| Compound | Space group | Case | Functional | Remark | Result |
|---|---|---|---|---|---|
| TiV2Mo intermetallic | F-43m | point defect Ag_Mo, 12.5% Ag | r²SCAN | - | DOS near EF (about ±0.4 eV) 1.443 states/eV per atom |
| calcium iridium boride (Ca2IrB) | R3m | - | WC | - | DOS near EF (about ±0.4 eV) 0.607 states/eV per atom |
| TiMoCN | P63mc | S substituting for N, 1 in 8 | r²SCAN | - | DOS near EF (about ±0.4 eV) 0.362 states/eV per atom; spin polarisation of the electronic states near the Fermi level 5.23 %; cell spin magnetic moment 8.442 μB; largest on-site spin moment 0.555 μB |
| Sn4AsSeS2 | P2/m | point defect V_S^0 (site 1 of 2), 32-atom cell | r²SCAN | - | DOS near EF (about ±0.4 eV) 0.285 states/eV per atom |
| NbRuCu | I4mm | - | mBEEF | - | DOS near EF (about ±0.4 eV) 0.591 states/eV per atom |
| Sr3ScIn12 | P4/mmm | - | WC | - | DOS near EF (about ±0.4 eV) 0.527 states/eV per atom |
| La3Cu3Al | P21/m | - | PBEsol | - | DOS near EF (about ±0.4 eV) 0.915 states/eV per atom |
| YSc2GaN | P4/mmm | - | rMS-RPBEl | - | DOS near EF (about ±0.4 eV) 0.447 states/eV per atom |
| palladium platinum germanide (PdPtGe) | P6_3mc | point defect Al_Ge, 1 in 12 | r2SCAN+D3(BJ) | - | DOS near EF (about ±0.4 eV) 0.322 states/eV per atom |
| cubic perovskite BaMoO3 | Pm-3m | Sn substituting for Mo, 1 in 8 | r²SCAN | - | DOS near EF (about ±0.4 eV) 0.370 states/eV per atom |
| La3Pt2NiZn3 | P-62m | neutral Pt vacancy, 27-atom cell | r²SCAN | - | DOS near EF (about ±0.4 eV) 0.672 states/eV per atom |
| Ca2Rh4InSb3 | C222 | Pb substituting for Sb (4-fold site), 1 in 9 | HSE12s | - | DOS near EF (about ±0.4 eV) 0.470 states/eV per atom |
| Ge7Si5C2 | R3m | - | LAK | - | DOS near EF (about ±0.4 eV) 0.051 states/eV per atom |
| Ir3Co4 intermetallic | R3m | point defect Ru_Co (site 3 of 4), 6.25% Ru | MVS | - | DOS near EF (about ±0.4 eV) 0.988 states/eV per atom; spin polarisation of the electronic states near the Fermi level -43.16 %; cell spin magnetic moment 33.06 μB; largest on-site spin moment 2.022 μB |
| Mn6ZnGeN2 | P4/mmm | point defect N_Zn^0, 40-atom cell | PBEsol | - | DOS near EF (about ±0.4 eV) 0.797 states/eV per atom; spin polarisation of the electronic states near the Fermi level -15.43 %; cell spin magnetic moment 27.67 μB; largest on-site spin moment 1.528 μB |
| palladium nickel selenide (PdNi5Se8) | I-4m2 | point defect V_Se^0 (next to 4 Ni), 28-atom cell | rVV10 | - | DOS near EF (about ±0.4 eV) 0.583 states/eV per atom |
| MgRh2Al | Fm-3m | - | MS-B86bl | doubtful | DOS near EF (about ±0.4 eV) 0.323 states/eV per atom |
| In5AlN5As | P1 | point defect Zn_In (site 3 of 5), 1 in 10 | SG4 | - | DOS near EF (about ±0.4 eV) 0.058 states/eV per atom |
| La4SbAs2Te | P2/m | point defect V_Te^0, 32-atom cell | MVS | - | DOS near EF (about ±0.4 eV) 0.392 states/eV per atom |
| FeIr2Ni8 intermetallic | C2/m | - | HSE06 | - | DOS near EF (about ±0.4 eV) 0.380 states/eV per atom; spin polarisation of the electronic states near the Fermi level -34.69 %; largest on-site spin moment 3.485 μB |
| Ti4Ni4Ge3Si | Pm | point defect Zn_Ni (site 1 of 4), 1 in 8 | HSE06 | - | DOS near EF (about ±0.4 eV) 0.365 states/eV per atom |
| Ti2NbSn intermetallic | P4_2/mmc | point defect Ge_Sn, 1 in 8 | HSE06 | - | DOS near EF (about ±0.4 eV) 0.898 states/eV per atom |
| Au5Sn intermetallic | R32 | vanadium substituting for Sn, 1 in 4 | SOGGA11 | doubtful: the run may have ended in a false, metastable or unconverged electronic or spin state | DOS near EF (about ±0.4 eV) 0.487 states/eV per atom; cell spin magnetic moment 0.000 μB; largest on-site spin moment 0.000 μB |
| MnFe3Ni8 | F222 | neutral Fe vacancy (next to 2 Mn and 10 Ni), 36-atom cell | BEEF-vdW | - | DOS near EF (about ±0.4 eV) 0.990 states/eV per atom; spin polarisation of the electronic states near the Fermi level -44.74 %; cell spin magnetic moment 45.88 μB; largest on-site spin moment 3.246 μB |